We ran DD-RSH-CAM on Te substituting for Br (5-fold site) in CsBeBr3 in C2/m, monoclinic (1 in every 24 substituted) and found that its calculated ε(lowest unoccupied) − ε(highest occupied) is 3.411 eV, its total spin moment m_s of the cell is 1 μ_B and its maximum local spin moment is 0.621 μ_B. When Sb substituting for Se (site 4 of 6) in ZrSn4S4Se6 in P3m1 (1 in 18) is calculated with DD-RSH-CAM (remark: doubtful), the calculated ε(lowest unoccupied) − ε(highest occupied) is 0.000 eV, the total spin moment m_s of the cell is 0.000 μ_B and the maximum local spin moment is 0.000 μ_B. When Ga substituting for C in CuBC4N4 in P-43m, cubic (1 in every 16 substituted) is calculated with HSE06, the calculated ε(lowest unoccupied) − ε(highest occupied) is 2.381 eV, the total spin moment m_s of the cell is 1 μ_B and the maximum local spin moment is 0.394 μ_B. When Mn substituting for Sb (site 4 of 4) in Sb4Te3 in R-3m, rhombohedral (Mn doping level: 12.5%) is calculated with PBE0 (remark: doubtful: the moment doesn't fit the electron count, so bands are partly filled on this k-mesh), the calculated ε(lowest unoccupied) − ε(highest occupied) is 0.000 eV, the total spin moment m_s of the cell is 4.125 μ_B and the maximum local spin moment is 4.384 μ_B. When a neutral I vacancy (site 2 of 2) in MoTlOI4 in P1 (28-atom cell) is calculated with rVV10 (remark: not the ground state; doubtful: the moment doesn't fit the electron count, so bands are partly filled on this k-mesh), the calculated ε(lowest unoccupied) − ε(highest occupied) is 0.000 eV. When neutral S on the Au site (site 1 of 2) in Tl2Au4S3 in Pmmn, orthorhombic (36 atoms per supercell) is calculated with SCAN0, the calculated ε(lowest unoccupied) − ε(highest occupied) is 1.424 eV, the total spin moment m_s of the cell is 1 μ_B and the maximum local spin moment is 0.326 μ_B. We ran PBEsol on neutral Ca on the In site in double perovskite Ca2OsInO6 (40 atoms per supercell) (remark: not the ground state) and found that its calculated ε(lowest unoccupied) − ε(highest occupied) is 0.000 eV. We ran LDA on Cd3ZnSe2Te2 in R3m, rhombohedral and found that its calculated ε(lowest unoccupied) − ε(highest occupied) is 0.042 eV. When Zn2V3O8 in C2/m, monoclinic is calculated with HSE06, the calculated ε(lowest unoccupied) − ε(highest occupied) is 1.832 eV and the maximum local spin moment is 0.866 μ_B. We ran PBEsol on the neutral Si vacancy in ZrPdSi in Pnma, orthorhombic (24 atoms per supercell) and found that its calculated ε(lowest unoccupied) − ε(highest occupied) is 0.000 eV. When the neutral Ti vacancy (next to 1 F and 5 O) in Pb2Ti4O9F2 in C2/m, monoclinic (34 atoms per supercell) is calculated with HISS, the calculated ε(lowest unoccupied) − ε(highest occupied) is 1.227 eV, the total spin moment m_s of the cell is 2 μ_B and the maximum local spin moment is 0.842 μ_B. We ran rVV10 on F substituting for O (3-fold site) in orthorhombic CuGeO3 (1 in every 18 substituted) (remark: not the ground state) and found that its calculated ε(lowest unoccupied) − ε(highest occupied) is 0.000 eV. When the neutral Y vacancy in KYRuH6 in F-43m, cubic (72 atoms per supercell) is calculated with DD-r²SCANH, the calculated ε(lowest unoccupied) − ε(highest occupied) is 1.505 eV, the total spin moment m_s of the cell is 3 μ_B and the maximum local spin moment is 0.393 μ_B. When Cd substituting for In in TlSe-type InGaTe2 in I4/mcm, tetragonal (1 in every 8 substituted) is calculated with r2SCAN, the calculated ε(lowest unoccupied) − ε(highest occupied) is 0.000 eV. When Pb substituting for In (site 1 of 3) in In7GaP8 in Fmm2 (1 in 14) is calculated with LDA, the calculated ε(lowest unoccupied) − ε(highest occupied) is 0.000 eV. When the neutral Sb vacancy (next to 4 Ga) in InGa4As2Sb3 in Cm, monoclinic (30 atoms per supercell) is calculated with HSE06, the calculated ε(lowest unoccupied) − ε(highest occupied) is 0.000 eV. When SrZnBiSb in C2/m, monoclinic is calculated with HSE06, the calculated ε(lowest unoccupied) − ε(highest occupied) is 0.000 eV. When Fe substituting for Ni in NiSnO3 in R3c, rhombohedral (1 in every 8 substituted) is calculated with PBEsol (remark: doubtful: the moment doesn't fit the electron count, so bands are partly filled on this k-mesh), the calculated ε(lowest unoccupied) − ε(highest occupied) is 0.000 eV. When Ge substituting for Co in Mn2CoAl in F-43m, cubic (1 in every 8 substituted) is calculated with r2SCAN, the calculated ε(lowest unoccupied) − ε(highest occupied) is 0.000 eV. When Si substituting for Al (site 2 of 2) in In4Al2NP5 in Pm, monoclinic (1 in every 4 substituted) is calculated with PBEsol, the calculated ε(lowest unoccupied) − ε(highest occupied) is 0.000 eV. We ran rVV10 on Te substituting for Se (site 3 of 3) in In5GaSe3S3 in P3m1, trigonal (Te doping level: 16.7%) and found that its calculated ε(lowest unoccupied) − ε(highest occupied) is 0.000 eV. We ran HSE06 on the neutral F vacancy (3-fold site) in Ba2CuF6 in Cmce, orthorhombic (36 atoms per supercell) and found that its calculated ε(lowest unoccupied) − ε(highest occupied) is 0.084 eV, its total spin moment m_s of the cell is 3 μ_B and its maximum local spin moment is 0.806 μ_B. When Sr substituting for Ba (10-fold site) in Ba2V3O9 in P2_1, monoclinic (1 in every 4 substituted) is calculated with HISS, the calculated ε(lowest unoccupied) − ε(highest occupied) is 4.135 eV, the total spin moment m_s of the cell is 2 μ_B and the maximum local spin moment is 0.799 μ_B. When Hg7Se3Te4 in Cm, monoclinic is calculated with HSE06, the calculated ε(lowest unoccupied) − ε(highest occupied) is 0.041 eV.